crystal; symmetry; case; functional; remark; result; observed
FePtCu2; I-4m2, #119; neutral Fe vacancy, periodic cell with 32 atoms; r2SCAN+rVV10; -; "electronic density of states near the Fermi level (within about 0.4 eV) 0.502 states/eV per atom; spin polarization P close to the Fermi level -49.85 %; total magnetic moment per cell 26.11 μB; largest single-site spin moment (m_max) 3.377 μB"; -
FeCo3; I4/mmm, #139; neutral Fe vacancy, 32-site supercell, μ_Co at the Co-rich limit; BEEF-vdW; doubtful: it includes the strain energy of another functional's geometry; ΔE_f 1.8 eV; -
GaAlB2P4; Cm; (010) surface, 3.5 Å film; r2SCAN; -; conduction band minimum below the vacuum level 4.1 eV; -
Sc2Ti2Sn2O; I4/mmm; (100) surface, 6.2 Å film; MACE-MPA-0 (machine-learned potential); -; specific surface energy 1.2 J/m²; -
In5AlP4Sb2; Pmm2, #25; neutral In-on-P antisite (site 1 of 3), periodic cell with 24 atoms; DD-r2SCANH; -; largest single-site spin moment (m_max) 0.000 μB; -
KPtO6I(11-20) surface; P312, #149; thickness t = 7.8 Å; HSE06; -; "average distance from each atom to its closest neighbor 1.932 Å; film thickness (nucleus to nucleus) 7.747 Å; closest atom–atom distance 1.753 Å"; -
Mg2PtAl; P63/mmc, #194; -; r2SCAN; -; volume per atom 18 A^3/atom; -
Zr5AlPb2(101) surface; I4/mcm, #140; thickness t = 7.4 Å; HSE06; -; computed bandgap energy 0.0 eV; -
Mo2S3Te; C2/m, #12; 2D sheet, layer count 3; rVV10; -; cleavage energy 0.5 J/m²; -
beta-copper(II) selenide; -; Br incorporated on the Se sublattice (4-fold site), on 1 of 18 sublattice sites; LDA; doubtful: it includes the strain energy of another functional's geometry; substitution energy -0.2 eV; -
lanthanum chromite; R-3c, #167; -; TASK; not the ground state; largest single-site spin moment (m_max) 2.969 μB; LaCrO3 (orthorhombic perovskite, Pnma): ordered moment 2.5 μB (for Cr, neutron diffraction)
La2PtGa; P21/m, #11; neutral interstitial N atom, 32-atom supercell, referenced to the pure elements; optB88-vdW; doubtful: it includes the strain energy of another functional's geometry; ΔE_f -1.6 eV; -
Cr2GaC MAX phase; P63/mmc; Ge substituting for C, 1 in 8; PBEsol; -; substitution energy 3.9 eV; -
Sc3Ga3Al2N8; P-4, #81; neutral N vacancy (next to 1 Al, 2 Ga and 1 Sc), 32-atom supercell, referenced to the pure elements; PBEsol; -; ΔE_f 3.7 eV; -
In2Al2PAs3; P-4m2, #115; Sn incorporated on the P sublattice, on 1 of 4 sublattice sites; r2SCAN; doubtful: the k-mesh, or the interpolation on it, may be too coarse; "total magnetic moment per cell 0.333 μB; largest single-site spin moment (m_max) 0.075 μB"; -
ilmenite-type ZnTiO3; R-3; -; EV93; -; "computed maximum bandgap in the neighbourhood of the Fermi energy 3.303 eV; computed electronic gap between occupied and empty levels 3.303 eV"; band gap 3.06 eV